DFT results

Ni at the Σ17 (530)[001] symmetric tilt grain boundary in bcc Mo, substituting on the most open Mo site, one solute atom per 0.87 nm² by r2SCAN meta-GGA (remark: this method missed its lab check) => segregation energy relative to a substitutional site in bulk Mo (negative = favorable segregation) -0.35 eV
indium zinc oxide (amorphous, 1 In per 5 Zn), Zn atom (bonded to 4 O at 1.92 to 1.98 Å), defect-free, quenched sample 6 by LAK on r2SCAN geometries (remark: such values missed their lab check; a learned potential made the glass) => zinc-67 quadrupolar coupling C_Q -8.4 MHz